Simulation summary

With rVV10, we obtain for B1 F4 H3 O1 (P-1) (pressure: 3 GPa) a lowest optical phonon at the zone centre (negative if imaginary) of 95.50 cm⁻¹.

Calculations on TaP (I41md) (-2.4% uniaxial strain along [001]) with DFT (PBEsol) yield a lowest optical phonon at the zone centre (negative if imaginary) of 146.4 cm⁻¹.

Calculations on Ge1 Se1 (R-3m) (shear strain of +2.4% between the [1-100] and [11-20] directions) with DFT-LDA yield a lowest optical phonon at the zone centre (negative if imaginary) of 68.74 cm⁻¹.

Calculations on Al1 In5 P4 Sb2 (P3m1) with GAM yield a lowest optical phonon at the zone centre (negative if imaginary) of 26.01 cm⁻¹.

With DFT (PBEsol), we obtain for Ag2ZnSiS4 (I-4) (+1.6% uniaxial strain along [110]) a lowest optical phonon at the zone centre (negative if imaginary) of 30.39 cm⁻¹.

With WC, we obtain for Bi1 Br6 K2 Li1 (R3) a lowest optical phonon at the zone centre (negative if imaginary) of 25.97 cm⁻¹.

With PET-MAD-S 1.6 (machine-learned potential), we obtain for As1 Ba1 Bi1 Mg2 (P3m1) a lowest optical phonon at the zone centre (negative if imaginary) of 71.22 cm⁻¹, a mean lattice thermal conductivity at 300 K of 2.768 W/(m K), a lattice thermal conductivity across the c axis at 300 K of 2.845 W/(m K), a lattice thermal conductivity along the c axis at 300 K of 2.615 W/(m K) and a mean lattice thermal conductivity at 300 K with a single isotope of each element of 2.781 W/(m K).

Calculations on Br1 Te1 Y1 (Pmmn) (under biaxial strain of +2% in the (001) plane) with r2SCAN+D3(BJ) yield a lowest optical phonon at the zone centre (negative if imaginary) of 50.79 cm⁻¹.

Calculations on Cu2 Hg1 Se4 Si1 (I-42m) (under biaxial strain of -1.5% in the (001) plane) with DFT (PBEsol) yield a lowest optical phonon at the zone centre (negative if imaginary) of 34.57 cm⁻¹.

Calculations on LaAgSi (I41md) (-2.4% biaxial strain in the (001) plane) with r2SCAN meta-GGA yield a lowest optical phonon at the zone centre (negative if imaginary) of 74.71 cm⁻¹.

Calculations on Al1 Mg1 Pt2 Sr1 (I-4m2) (fixed CaMgPt2Al cell) with HSE06 hybrid DFT yield a lowest optical phonon at the zone centre (negative if imaginary) of 100.6 cm⁻¹.

Calculations on At3 Ga2 (I41/amd) (under biaxial strain of +0.75% in the (110) plane) with r2SCAN meta-GGA yield a lowest optical phonon at the zone centre (negative if imaginary) of -47.83 cm⁻¹.